GGA-PBEsol gives the band of the O-H stretch of OH bonded to Hf (the 2nd highest in wavenumber of 3 such; one mode per cell) at the reacting site before the step Hf-O-H* + ZrCl4 → Hf-O-ZrCl3* + HCl (earlier: HfCl4 binds at O-H and loses Cl as HCl, then H2O replaces the grafted group's Cl with OH, releasing HCl (three times)) on α-cristobalite SiO2(101) with 4.9 single silanols per nm² (1.6 nm² cell) (remark: such values missed their lab check in r2SCAN+rVV10) a band position (harmonic approximation) of 3752 1/cm. rev-vdW-DF2 predicts that the band of the Si-H stretch of SiH bonded to three Si (2 modes per cell) at the reacting site before the step AsH3(g) → AsH2* + H* (at two bonded surface atoms (bare Si and bare Si)) on otherwise H-covered Si(110) (1.3 nm² cell) has an intensity-weighted mean harmonic frequency of 2066 1/cm.